At the r²SCAN level, Hf3TaC4 [R-3m] shows a bulk elastic modulus of 269 GPa. According to r²SCAN, cubic V₆AlSn [Pm-3, cubic] has a bulk elastic modulus of 121 GPa. At the r²SCAN level, monoclinic Cu₂ZnSiTe₂Se₂ [C2, monoclinic] shows a bulk elastic modulus of 62 GPa. According to r²SCAN, rhombohedral Er₅Zr₃N₈ [R-3m, rhombohedral] has a bulk elastic modulus of 215 GPa. At the GGA-PBEsol level, monoclinic Sc₄Zn [C2/m, monoclinic] shows a bulk elastic modulus of 63 GPa. At the r²SCAN level, rhombohedral MgTeO₃ [R-3, rhombohedral] shows a bulk elastic modulus of 52 GPa. According to r2SCAN+rVV10, tetragonal Sr₂Rh₇P₆ [P-42₁m, tetragonal] has a bulk elastic modulus of 148 GPa. At the r2SCAN+U level, triclinic LaBi₄Fe₅O₁₅ [P1, triclinic] shows a bulk elastic modulus of 124 GPa. According to r²SCAN, orthorhombic Sc₂S₃ [Fddd, orthorhombic] has a bulk elastic modulus of 62 GPa. At the GGA-PBEsol level, orthorhombic YGe₃ [Cmcm, orthorhombic] shows a bulk elastic modulus of 83 GPa. According to r²SCAN, Sm3(BO3)S3 [P-1] has a bulk elastic modulus of 99 GPa. At the r²SCAN level, zinc-blende ZnPo shows a bulk elastic modulus of 42 GPa. At the r²SCAN level, Fe8Al2Si [C2/m] shows a bulk elastic modulus of 150 GPa. At the r²SCAN level, cubic CdIn₇ [Fm-3m, cubic] shows a bulk elastic modulus of 42 GPa. According to r²SCAN, monoclinic BaSr₄O₅ [C2/m, monoclinic] has a bulk elastic modulus of 88 GPa. According to r²SCAN, lanarkite-type Pb₂MoO₅ has a bulk elastic modulus of 35 GPa. At the r²SCAN level, hexagonal AuSb [P6₃/mmc, hexagonal] shows a bulk elastic modulus of 95 GPa. At the r²SCAN level, tetragonal Zr₂CoAl₈ [P4/mmm, tetragonal] shows a bulk elastic modulus of 117 GPa. According to r²SCAN, orthorhombic BaNb₂O₆ [Pbam, orthorhombic] has a bulk elastic modulus of 129 GPa. According to r2SCAN+rVV10, trigonal K₃V₅O₁₄ [P31m, trigonal] has a bulk elastic modulus of 49 GPa. According to r²SCAN, Sc2Ti2O7 [C2/m] has a bulk elastic modulus of 147 GPa. At the r²SCAN level, InGaSe3 [P61] shows a bulk elastic modulus of 29 GPa. According to r²SCAN, orthorhombic perovskite LaYO₃ has a bulk elastic modulus of 144 GPa. At the r2SCAN+rVV10 level, monoclinic Co₃Se₄ shows a bulk elastic modulus of 88 GPa.